| Compound | Symmetry | Case | Functional | Remark | V/N [Å3/atom] |
|---|---|---|---|---|---|
| Ca2SiGeO6 | Fm-3m | superlattice with a 1 + 1 repeat | SCAN | - | 9.7 |
| Mg2Pd3Au3 | Pmm2 | superlattice with a 1 + 1 repeat | PET-OMat-S (machine-learned potential) | - | 16.7 |
| HfCo4Zn | F-43m | - | HSE03 | doubtful | 13.7 |
| Ti2ON | P4/mmm | - | rMS-RPBEl | - | 9.7 |